Relaxed structures from a DFT study of the Ga vacancy at the threading edge (a-type) dislocation in GaN (P63mc)

They can include metastable forms and reference structures, such as a clean host or a free molecule. Learned potentials proposed many of the starting structures, and made any amorphous part.

The defect in the dipole's cell (Ga339N340, charge -3), relaxed in r2SCAN:
679
Lattice="27.1075 0 -0.0001 1.6682 27.6389 -0.0003 0 0 10.3674" pbc="T T T"
Ga 17.605 22.529 0.019
Ga 24.677 22.497 0.002
N 18.024 8.411 1.944
N 21.159 8.363 1.943
N 24.299 8.418 1.943
N 14.929 8.557 1.945
N 27.403 8.572 1.944
N 3.317 8.8 1.936
N 11.913 8.776 1.939
N 6.133 9.197 1.89
N 9.095 9.175 1.893
N 19.625 11.153 1.931
N 22.694 11.153 1.93
N 16.588 11.3 1.935
N 25.734 11.305 1.935
N 1.622 11.539 1.936
N 13.599 11.529 1.937
N 4.558 11.832 1.923
N 10.667 11.817 1.925
N 7.617 11.943 1.921
N 21.159 13.888 1.91
N 18.156 14.027 1.919
N 24.159 14.029 1.918
N 15.185 14.29 1.932
N 27.138 14.287 1.93
N 3.014 14.527 1.933
N 12.205 14.522 1.933
N 6.069 14.659 1.934
N 9.159 14.657 1.934
N 19.713 16.723 1.864
N 22.595 16.745 1.865
N 16.779 17.045 1.923
N 25.539 17.027 1.917
N 1.437 17.245 1.933
N 13.775 17.253 1.932
N 4.504 17.381 1.939
N 7.612 17.428 1.94
N 10.716 17.385 1.938
N 18.543 19.744 1.869
N 23.785 19.733 1.858
N 26.848 19.949 1.929
N 15.46 19.974 1.928
N 2.861 20.079 1.94
N 12.351 20.098 1.939
N 6.025 20.158 1.944
N 9.197 20.165 1.944
N 21.204 22.35 1.911
N 17.503 22.536 1.936
N 14.172 22.74 1.944
N 28.115 22.69 1.948
N 10.886 22.856 1.95
N 19.483 0.165 1.958
N 22.843 0.203 1.959
N 16.124 0.253 1.959
N 26.239 0.34 1.959
N 12.719 0.449 1.961
N 2.541 0.514 1.961
N 9.315 0.641 1.966
N 5.943 0.666 1.967
N 17.84 2.91 1.957
N 21.156 2.881 1.957
N 24.489 2.942 1.958
N 14.498 3.028 1.96
N 0.755 3.08 1.96
N 11.095 3.232 1.966
N 4.172 3.27 1.966
N 7.636 3.444 1.979
N 19.528 5.613 1.953
N 22.79 5.62 1.953
N 16.263 5.688 1.956
N 26.073 5.71 1.956
N 12.961 5.845 1.962
N 2.289 5.876 1.961
N 9.56 6.12 1.974
N 5.703 6.151 1.972
N 24.715 22.477 1.959
N 4.327 22.824 1.951
N 7.612 22.883 1.952
N 19.444 25.103 1.958
N 22.853 25.091 1.961
N 26.28 25.242 1.957
N 16.007 25.319 1.955
N 2.576 25.419 1.955
N 12.621 25.504 1.955
N 5.945 25.556 1.958
N 9.281 25.59 1.958
Ga 21.159 15.707 2.545
Ga 16.94 18.915 2.544
Ga 25.373 18.88 2.542
Ga 19.491 2.005 2.586
Ga 22.83 2.04 2.587
Ga 16.15 2.092 2.586
Ga 26.2 2.171 2.589
Ga 12.762 2.285 2.59
Ga 2.497 2.35 2.592
Ga 5.928 2.524 2.594
Ga 9.338 2.497 2.594
Ga 17.879 4.749 2.588
Ga 21.159 4.719 2.588
Ga 24.448 4.779 2.588
Ga 0.664 4.913 2.589
Ga 14.579 4.866 2.589
Ga 4.057 5.108 2.593
Ga 11.206 5.07 2.595
Ga 7.648 5.309 2.633
Ga 16.43 7.528 2.591
Ga 19.577 7.454 2.589
Ga 22.744 7.461 2.589
Ga 25.9 7.548 2.59
Ga 1.899 7.7 2.591
Ga 13.333 7.673 2.592
Ga 4.909 7.913 2.592
Ga 10.32 7.889 2.595
Ga 21.16 10.203 2.585
Ga 18.069 10.253 2.587
Ga 24.253 10.26 2.587
Ga 15.026 10.405 2.589
Ga 27.301 10.419 2.588
Ga 3.189 10.645 2.587
Ga 12.036 10.626 2.587
Ga 6.11 10.989 2.588
Ga 9.116 10.973 2.589
Ga 19.625 12.987 2.579
Ga 22.692 12.987 2.578
Ga 16.605 13.148 2.581
Ga 25.713 13.153 2.58
Ga 1.589 13.392 2.583
Ga 13.63 13.385 2.583
Ga 4.569 13.648 2.589
Ga 10.653 13.637 2.589
Ga 7.614 13.747 2.59
Ga 18.167 15.869 2.56
Ga 24.138 15.874 2.556
Ga 27.095 16.142 2.577
Ga 15.225 16.15 2.577
Ga 2.998 16.36 2.586
Ga 12.22 16.358 2.585
Ga 6.067 16.482 2.589
Ga 9.158 16.481 2.589
Ga 19.765 18.481 2.601
Ga 22.522 18.525 2.585
Ga 1.324 19.083 2.581
Ga 13.885 19.095 2.578
Ga 4.456 19.213 2.585
Ga 10.765 19.218 2.584
Ga 7.613 19.259 2.586
Ga 22.913 21.363 2.602
Ga 26.458 21.747 2.567
Ga 15.833 21.788 2.555
Ga 2.693 21.903 2.578
Ga 12.513 21.927 2.575
Ga 5.981 21.988 2.583
Ga 9.246 21.997 2.582
Ga 21.145 24.169 2.561
Ga 17.687 24.311 2.564
Ga 24.592 24.291 2.574
Ga 28.014 24.51 2.579
Ga 14.286 24.565 2.572
Ga 4.284 24.655 2.583
Ga 7.619 24.719 2.584
Ga 10.938 24.69 2.581
Ga 19.457 26.947 2.579
Ga 22.834 26.931 2.582
Ga 16.058 27.141 2.583
Ga 26.231 27.069 2.585
Ga 2.535 27.248 2.587
Ga 12.657 27.342 2.585
Ga 5.934 27.397 2.587
Ga 9.294 27.435 2.587
Ga 7.608 8.46 2.72
Ga 19.655 21.22 2.652
N 21.141 19.844 2.958
N 22.833 2.07 4.55
N 21.16 4.736 4.545
N 17.881 4.765 4.547
N 24.449 4.797 4.546
N 0.661 4.935 4.548
N 14.581 4.884 4.55
N 19.578 7.449 4.536
N 16.434 7.519 4.536
N 22.744 7.457 4.536
N 25.896 7.541 4.535
N 1.884 7.685 4.531
N 13.346 7.656 4.533
N 4.874 7.885 4.522
N 10.352 7.86 4.525
N 7.605 8.163 4.513
N 18.058 10.227 4.528
N 21.16 10.181 4.527
N 24.264 10.235 4.528
N 15.008 10.371 4.53
N 27.319 10.386 4.528
N 3.203 10.62 4.527
N 12.021 10.599 4.529
N 6.126 10.944 4.507
N 9.098 10.925 4.509
N 19.609 12.943 4.514
N 22.707 12.944 4.513
N 16.562 13.091 4.519
N 25.757 13.096 4.517
N 1.617 13.36 4.526
N 13.601 13.351 4.527
N 4.59 13.621 4.522
N 10.632 13.608 4.524
N 7.613 13.722 4.52
N 21.155 15.638 4.471
N 18.092 15.764 4.488
N 24.219 15.763 4.483
N 15.188 16.109 4.521
N 27.132 16.105 4.52
N 3.022 16.336 4.528
N 12.195 16.332 4.528
N 6.075 16.466 4.53
N 9.149 16.464 4.53
N 19.558 18.308 4.498
N 22.741 18.313 4.478
N 25.451 18.85 4.489
N 16.861 18.869 4.493
N 1.36 19.066 4.529
N 13.849 19.074 4.527
N 4.47 19.206 4.535
N 10.751 19.209 4.534
N 7.613 19.255 4.536
N 15.809 21.79 4.538
N 26.494 21.766 4.542
N 2.706 21.92 4.542
N 12.507 21.937 4.541
N 5.985 22.002 4.543
N 9.244 22.008 4.543
N 17.683 24.397 4.539
N 24.609 24.366 4.545
N 14.275 24.601 4.542
N 28.026 24.553 4.545
N 4.291 24.686 4.547
N 7.62 24.743 4.548
N 10.933 24.715 4.546
N 26.24 27.117 4.549
N 19.492 2.036 4.55
N 16.146 2.124 4.551
N 26.205 2.208 4.55
N 12.757 2.319 4.556
N 2.501 2.386 4.555
N 5.931 2.549 4.565
N 9.332 2.523 4.565
N 4.054 5.133 4.558
N 11.206 5.094 4.56
N 7.641 5.321 4.592
N 19.247 21.509 4.58
N 23.092 21.502 4.576
N 21.146 24.175 4.552
N 19.458 26.988 4.55
N 22.834 26.966 4.552
N 16.051 27.183 4.551
N 2.543 27.29 4.551
N 5.939 27.429 4.554
N 12.648 27.376 4.553
N 9.292 27.462 4.554
Ga 21.152 19.238 4.938
Ga 17.607 22.529 5.14
Ga 19.482 0.177 5.174
Ga 22.838 0.218 5.176
Ga 16.126 0.266 5.174
Ga 26.235 0.367 5.178
Ga 2.539 0.543 5.179
Ga 12.726 0.465 5.177
Ga 5.944 0.684 5.179
Ga 9.32 0.655 5.178
Ga 17.841 2.924 5.177
Ga 21.155 2.896 5.177
Ga 14.5 3.046 5.177
Ga 24.486 2.962 5.178
Ga 0.752 3.106 5.178
Ga 4.171 3.301 5.178
Ga 11.098 3.256 5.178
Ga 7.637 3.45 5.18
Ga 19.53 5.621 5.177
Ga 22.788 5.631 5.177
Ga 16.269 5.694 5.176
Ga 26.066 5.721 5.175
Ga 2.281 5.887 5.171
Ga 12.971 5.851 5.173
Ga 9.561 6.141 5.17
Ga 5.705 6.179 5.169
Ga 18.025 8.406 5.179
Ga 21.159 8.363 5.178
Ga 24.298 8.415 5.178
Ga 14.934 8.542 5.18
Ga 27.399 8.559 5.179
Ga 3.306 8.781 5.179
Ga 11.923 8.755 5.181
Ga 6.161 9.143 5.16
Ga 9.063 9.118 5.162
Ga 19.621 11.143 5.177
Ga 22.698 11.144 5.177
Ga 16.576 11.278 5.178
Ga 25.747 11.283 5.177
Ga 1.628 11.522 5.176
Ga 13.593 11.511 5.176
Ga 4.575 11.808 5.175
Ga 10.65 11.791 5.176
Ga 7.617 11.921 5.175
Ga 21.158 13.869 5.166
Ga 18.127 13.986 5.173
Ga 24.189 13.986 5.171
Ga 15.176 14.272 5.17
Ga 27.147 14.27 5.169
Ga 3.025 14.51 5.177
Ga 12.195 14.504 5.177
Ga 6.073 14.648 5.18
Ga 9.154 14.646 5.18
Ga 19.662 16.594 5.193
Ga 22.649 16.6 5.18
Ga 16.785 17.026 5.152
Ga 25.532 17.012 5.152
Ga 1.437 17.231 5.176
Ga 13.776 17.238 5.175
Ga 4.506 17.374 5.181
Ga 7.613 17.424 5.181
Ga 10.716 17.377 5.18
Ga 18.489 19.702 5.201
Ga 23.822 19.691 5.191
Ga 26.842 19.935 5.174
Ga 15.469 19.959 5.171
Ga 2.856 20.08 5.178
Ga 12.359 20.096 5.176
Ga 6.024 20.162 5.18
Ga 9.201 20.168 5.179
Ga 21.147 22.278 5.248
Ga 24.704 22.509 5.17
Ga 14.213 22.75 5.167
Ga 28.099 22.709 5.173
Ga 4.321 22.841 5.176
Ga 7.616 22.897 5.177
Ga 10.902 22.867 5.175
Ga 19.447 25.105 5.166
Ga 22.844 25.087 5.17
Ga 16.03 25.319 5.168
Ga 26.268 25.266 5.175
Ga 2.569 25.445 5.177
Ga 12.636 25.516 5.174
Ga 5.945 25.577 5.178
Ga 9.287 25.606 5.177
N 21.163 19.491 6.803
N 19.484 0.167 7.142
N 22.843 0.202 7.142
N 16.124 0.253 7.142
N 26.241 0.341 7.142
N 12.722 0.444 7.144
N 2.541 0.514 7.145
N 9.316 0.639 7.15
N 17.84 2.91 7.141
N 21.156 2.882 7.14
N 24.49 2.942 7.141
N 14.497 3.027 7.144
N 0.756 3.08 7.143
N 11.096 3.23 7.15
N 4.172 3.27 7.149
N 19.528 5.612 7.137
N 22.79 5.62 7.137
N 16.263 5.687 7.14
N 26.073 5.709 7.139
N 12.961 5.844 7.146
N 2.29 5.875 7.144
N 18.023 8.409 7.128
N 21.159 8.362 7.127
N 24.3 8.416 7.127
N 14.928 8.554 7.129
N 27.405 8.569 7.127
N 3.318 8.799 7.12
N 11.912 8.775 7.123
N 6.134 9.197 7.073
N 9.095 9.174 7.077
N 19.624 11.149 7.115
N 22.695 11.149 7.115
N 16.585 11.294 7.12
N 25.739 11.297 7.118
N 1.623 11.537 7.12
N 13.598 11.527 7.121
N 4.559 11.831 7.107
N 10.666 11.816 7.109
N 7.617 11.942 7.105
N 21.159 13.881 7.091
N 18.146 14.017 7.107
N 24.174 14.012 7.104
N 15.181 14.284 7.115
N 27.142 14.282 7.113
N 3.016 14.525 7.116
N 12.204 14.521 7.117
N 6.07 14.659 7.117
N 9.158 14.657 7.118
N 19.692 16.676 7.081
N 22.627 16.666 7.069
N 16.771 17.038 7.1
N 25.548 17.024 7.097
N 1.444 17.244 7.117
N 13.77 17.251 7.117
N 4.507 17.381 7.123
N 7.613 17.429 7.124
N 10.715 17.385 7.122
N 18.428 19.788 7.105
N 23.888 19.77 7.095
N 26.867 19.94 7.115
N 15.447 19.961 7.112
N 2.87 20.08 7.124
N 12.346 20.099 7.122
N 6.028 20.158 7.128
N 9.196 20.165 7.128
N 17.572 22.537 7.116
N 24.73 22.509 7.133
N 14.192 22.738 7.128
N 28.117 22.691 7.132
N 4.328 22.825 7.135
N 7.614 22.884 7.136
N 10.892 22.856 7.134
N 19.444 25.11 7.138
N 22.854 25.09 7.141
N 26.283 25.247 7.14
N 16.015 25.308 7.135
N 2.577 25.42 7.139
N 12.626 25.501 7.139
N 5.946 25.556 7.141
N 9.282 25.589 7.142
N 5.944 0.666 7.15
N 7.636 3.443 7.163
N 9.56 6.119 7.158
N 5.704 6.151 7.156
N 21.149 22.329 7.19
Ga 19.804 18.547 7.697
Ga 22.515 18.528 7.685
Ga 23.043 21.442 7.733
Ga 19.238 21.473 7.742
Ga 15.834 21.767 7.744
Ga 19.491 2.007 7.77
Ga 22.83 2.04 7.771
Ga 16.149 2.093 7.771
Ga 26.201 2.172 7.773
Ga 12.763 2.283 7.774
Ga 2.498 2.35 7.775
Ga 5.929 2.523 7.778
Ga 9.338 2.496 7.778
Ga 17.879 4.748 7.772
Ga 21.159 4.72 7.772
Ga 24.449 4.779 7.772
Ga 0.664 4.913 7.773
Ga 14.579 4.865 7.773
Ga 4.058 5.107 7.777
Ga 11.206 5.069 7.778
Ga 7.648 5.308 7.817
Ga 16.43 7.527 7.775
Ga 19.577 7.453 7.773
Ga 22.744 7.46 7.773
Ga 25.9 7.547 7.774
Ga 1.9 7.699 7.776
Ga 13.332 7.672 7.777
Ga 4.909 7.913 7.776
Ga 10.32 7.888 7.779
Ga 21.159 10.202 7.77
Ga 18.068 10.252 7.772
Ga 24.254 10.257 7.771
Ga 15.024 10.402 7.774
Ga 27.305 10.415 7.773
Ga 3.19 10.644 7.771
Ga 12.035 10.625 7.771
Ga 6.111 10.988 7.772
Ga 9.115 10.972 7.773
Ga 19.623 12.987 7.763
Ga 22.694 12.986 7.762
Ga 16.6 13.142 7.769
Ga 25.722 13.142 7.768
Ga 1.592 13.389 7.768
Ga 13.627 13.383 7.768
Ga 4.571 13.647 7.773
Ga 10.652 13.636 7.773
Ga 7.614 13.746 7.774
Ga 21.158 15.703 7.762
Ga 18.156 15.864 7.777
Ga 24.159 15.855 7.772
Ga 15.22 16.145 7.761
Ga 27.101 16.138 7.76
Ga 3.002 16.358 7.771
Ga 12.217 16.356 7.771
Ga 6.068 16.482 7.773
Ga 9.158 16.481 7.773
Ga 16.91 18.883 7.795
Ga 25.402 18.864 7.791
Ga 1.338 19.081 7.769
Ga 13.874 19.093 7.768
Ga 4.461 19.213 7.77
Ga 10.762 19.218 7.77
Ga 7.614 19.26 7.771
Ga 26.468 21.738 7.753
Ga 2.695 21.903 7.763
Ga 12.52 21.925 7.76
Ga 5.982 21.989 7.767
Ga 9.248 21.997 7.766
Ga 21.144 24.182 7.765
Ga 17.689 24.347 7.759
Ga 24.6 24.315 7.767
Ga 28.015 24.511 7.765
Ga 14.288 24.563 7.762
Ga 4.284 24.655 7.767
Ga 7.62 24.719 7.768
Ga 10.94 24.69 7.766
Ga 22.834 26.933 7.765
Ga 19.459 26.954 7.765
Ga 16.059 27.139 7.767
Ga 26.234 27.074 7.77
Ga 2.535 27.249 7.771
Ga 12.658 27.34 7.769
Ga 5.935 27.397 7.771
Ga 9.294 27.435 7.771
Ga 7.608 8.46 7.904
N 19.745 18.43 9.546
N 22.562 18.416 9.535
N 19.492 2.038 9.734
N 16.145 2.126 9.735
N 22.834 2.072 9.733
N 26.205 2.208 9.734
N 12.756 2.319 9.739
N 2.501 2.386 9.739
N 5.931 2.549 9.749
N 9.332 2.523 9.749
N 21.161 4.737 9.729
N 17.88 4.766 9.73
N 24.449 4.798 9.729
N 0.661 4.936 9.732
N 14.581 4.886 9.733
N 4.053 5.133 9.742
N 11.207 5.095 9.743
N 16.434 7.521 9.72
N 19.578 7.45 9.72
N 22.744 7.459 9.72
N 25.895 7.543 9.718
N 1.882 7.687 9.715
N 13.348 7.659 9.717
N 4.873 7.886 9.706
N 10.352 7.861 9.709
N 7.605 8.164 9.697
N 18.059 10.23 9.713
N 21.159 10.183 9.711
N 24.263 10.237 9.712
N 15.012 10.377 9.715
N 27.315 10.391 9.714
N 3.201 10.622 9.711
N 12.023 10.601 9.713
N 6.125 10.945 9.691
N 9.099 10.926 9.693
N 19.614 12.949 9.698
N 22.702 12.949 9.697
N 16.577 13.106 9.707
N 25.743 13.108 9.706
N 1.611 13.363 9.711
N 13.607 13.354 9.712
N 4.587 13.622 9.707
N 10.634 13.609 9.708
N 7.613 13.723 9.704
N 21.156 15.645 9.675
N 18.13 15.803 9.699
N 24.183 15.797 9.696
N 15.203 16.116 9.706
N 27.117 16.112 9.704
N 3.016 16.338 9.713
N 12.202 16.334 9.713
N 6.073 16.467 9.714
N 9.151 16.465 9.714
N 16.917 18.879 9.723
N 25.394 18.861 9.718
N 1.342 19.071 9.717
N 13.866 19.078 9.715
N 4.465 19.207 9.72
N 10.756 19.21 9.719
N 7.613 19.255 9.721
N 23.047 21.541 9.706
N 19.249 21.565 9.715
N 15.814 21.793 9.708
N 26.479 21.77 9.722
N 2.701 21.92 9.726
N 12.509 21.937 9.722
N 5.984 22.001 9.727
N 9.245 22.008 9.726
N 21.144 24.213 9.735
N 17.682 24.402 9.724
N 24.605 24.366 9.735
N 14.276 24.601 9.727
N 28.024 24.552 9.73
N 4.29 24.685 9.731
N 7.62 24.742 9.732
N 10.933 24.715 9.73
N 19.456 26.994 9.735
N 22.836 26.972 9.735
N 26.24 27.116 9.734
N 16.049 27.184 9.733
N 2.542 27.289 9.734
N 5.939 27.429 9.738
N 12.648 27.375 9.736
N 9.292 27.462 9.738
N 7.641 5.321 9.776
Ga 6.161 9.143 10.344
Ga 9.063 9.119 10.346
Ga 21.158 13.889 10.348
Ga 19.721 16.762 10.286
Ga 22.593 16.755 10.288
Ga 16.806 17.042 10.343
Ga 25.51 17.027 10.338
Ga 18.703 19.71 10.312
Ga 23.605 19.69 10.3
Ga 21.148 22.279 10.315
Ga 19.482 0.179 10.359
Ga 22.839 0.22 10.36
Ga 16.124 0.268 10.358
Ga 26.235 0.367 10.363
Ga 2.539 0.542 10.363
Ga 12.726 0.465 10.361
Ga 5.944 0.684 10.363
Ga 9.32 0.655 10.362
Ga 17.84 2.925 10.361
Ga 21.156 2.897 10.361
Ga 14.5 3.047 10.361
Ga 24.487 2.963 10.361
Ga 0.752 3.107 10.362
Ga 4.171 3.301 10.362
Ga 11.098 3.256 10.362
Ga 7.637 3.451 10.364
Ga 19.53 5.622 10.361
Ga 22.788 5.632 10.361
Ga 16.269 5.696 10.36
Ga 26.066 5.722 10.359
Ga 2.28 5.888 10.355
Ga 12.971 5.852 10.356
Ga 9.562 6.142 10.354
Ga 5.705 6.18 10.353
Ga 18.026 8.409 10.363
Ga 21.159 8.365 10.362
Ga 24.297 8.417 10.362
Ga 14.936 8.545 10.364
Ga 27.397 8.562 10.363
Ga 3.305 8.782 10.363
Ga 11.924 8.756 10.364
Ga 19.622 11.15 10.359
Ga 22.696 11.151 10.358
Ga 16.582 11.288 10.361
Ga 25.741 11.293 10.36
Ga 1.625 11.525 10.36
Ga 13.595 11.513 10.36
Ga 4.574 11.809 10.359
Ga 10.651 11.792 10.36
Ga 7.616 11.922 10.359
Ga 18.148 14.017 10.352
Ga 24.169 14.014 10.351
Ga 15.183 14.279 10.353
Ga 27.139 14.277 10.352
Ga 3.021 14.511 10.361
Ga 12.198 14.506 10.361
Ga 6.072 14.649 10.364
Ga 9.155 14.646 10.364
Ga 1.426 17.234 10.358
Ga 13.787 17.241 10.357
Ga 4.502 17.375 10.364
Ga 7.613 17.424 10.365
Ga 10.72 17.377 10.364
Ga 26.802 19.938 10.357
Ga 15.506 19.962 10.354
Ga 2.845 20.08 10.362
Ga 12.37 20.096 10.36
Ga 6.021 20.161 10.364
Ga 9.203 20.167 10.363
Ga 14.218 22.747 10.352
Ga 28.09 22.706 10.356
Ga 4.318 22.84 10.36
Ga 7.615 22.896 10.361
Ga 10.904 22.866 10.358
Ga 19.445 25.109 10.355
Ga 22.841 25.093 10.358
Ga 16.031 25.32 10.361
Ga 26.265 25.263 10.362
Ga 2.568 25.444 10.361
Ga 12.636 25.516 10.358
Ga 5.944 25.576 10.361
Ga 9.287 25.605 10.361
